Calculated properties

rock-salt IRb in Fm3̄m by DFT (r2SCAN) => bulk modulus K 11 GPa [experiment: bulk modulus 10.52 GPa (rock salt, single crystal, 295 K, isothermal, ultrasonic pulse)]
Hf₂S₂Se₂Te₂Zr in C2/m by rVV10 => bulk modulus K 30 GPa
stannite Cu₂GeHgTe₄ by DFT (r2SCAN) => formation energy from the elements -0.1 eV atom⁻¹
ordered Ga₀.₅In₀.₅F₂ in C2/c by DFT (r2SCAN) => ρ 5.067 g/cm^3, mean NN distance 1.981 angstrom, lattice constant a 13.33 angstrom, b lattice parameter 5.035 angstrom, lattice constant c 5.351 angstrom, β angle of the conventional unit cell 108.0 °
cubic perovskite Cl₃CsMg in Pm3̄m by DFT (LDA) => electron band mass 0.33 m₀
ordered KNa₀.₇₅Li₀.₂₅S₀.₅Se₀.₅ in Fmm2 by DFT (r2SCAN) => formation energy from the elements -1.3 eV atom⁻¹
ordered Cs₀.₅RbK₀.₅S in P4̄m2 by DFT (r2SCAN) => formation energy from the elements -1.2 eV atom⁻¹
GeSi₂ in P3̄m1, at 1 GPa by ωB97X => calculated smallest valence-to-conduction band gap at the same k-point 6.216 eV
P₃Sr in C2/m by hybrid DFT (HSE06) => frequency of the lowest Γ-point optical mode (negative values denote imaginary frequencies) 76.19 cm⁻¹
MoNZr in P4/nmm, -0.5% uniaxial strain along [110] by DFT (PBEsol) => electron-phonon coupling parameter 0.467, average distance an electron travels between collisions at room temperature 7.498 nm
Sn3O4 in P21/c by hybrid DFT (HSE06) => calculated smallest valence-to-conduction band gap at the same k-point 3.051 eV
HfS₆Sn₂ in P3̄m1, on the lattice of HfSn2Se6 by r2SCAN+D3(BJ) => frequency of the lowest Γ-point optical mode (negative values denote imaginary frequencies) 11.51 cm⁻¹